First-principles data

[HSE06 ΔSCF on r²SCAN geometries] amorphous In-Ga-Zn oxide (In:Ga:Zn = 2:1:3), In atom (neighbours O at 2.03, 2.05, 2.07 and 2.12 Å; nearest metal In at 3.11 Å; 2.44 Å from the defect) at an O vacancy (charge +2; the missing O was bonded to 2 In and 1 Zn; nearest metals Zn at 2.1 Å, In at 2.4 Å, In at 2.8 Å, Zn at 3.1 Å and Zn at 3.1 Å) (remark: not checked against measurements; a learned potential made the glass; includes a lasting rearrangement of the glass; without the cell's charged background, about 0.2 eV higher per unit of positive charge): indium 3d core-level binding energy minus its mean value in the film without defects = 0.46 eV
[HSE06 at r²SCAN's lattice] wurtzite AlN [P63mc], Li on Al's site next to Si on Al's site, charge 0, C1 symmetry, local vibrational mode: the highest of 2, mainly a stretch of N-Si (remark: may lie within the host's longitudinal optical band): harm. freq. = 927 cm⁻¹
[harmonic transition-state theory on r²SCAN+rVV10//rev-vdW-DF2] MoF6(a) → MoF5(a) + F(a) on the Mo(321) surface with a preadsorbed oxygen density of 10.8 atoms/nm², in-plane cell area 1.11 nm² (remark: the same calculation in rev-vdW-DF2 missed its lab check on clean surfaces' barriers; the layer rearranges into a higher form than its reference, and a lower one may exist; may be too fast, as any rise to the separated fragments isn't counted; further bonds break past the saddle): decadic logarithm of the reactive sticking coefficient at 300 °C in the absence of blocking by the layer = 0.0
[r²SCAN] amorphous indium zinc oxide with an atomic In:Zn ratio of 1:1, O atom (bonded to 2 In and 1 Zn; 1.64 Å from the defect) at an O vacancy holding two H (charge +2; as one H on metal and a hydroxyl; the missing O was bonded to 3 In; nearest metals In at 1.9 Å, In at 2.3 Å, In at 2.7 Å, Zn at 3.3 Å and Zn at 3.4 Å) (remark: not checked against measurements; a learned potential made the glass; includes a lasting rearrangement of the glass; without the cell's charged background, about 0.2 eV higher per unit of positive charge; with the core hole its sign may differ): initial-state contribution to the O 1s binding energy shift from the average over O atoms in the defect-free film = 0.36 eV, O 1s binding energy shift in the initial-state approximation, relative to the same atom without the defect = 0.29 eV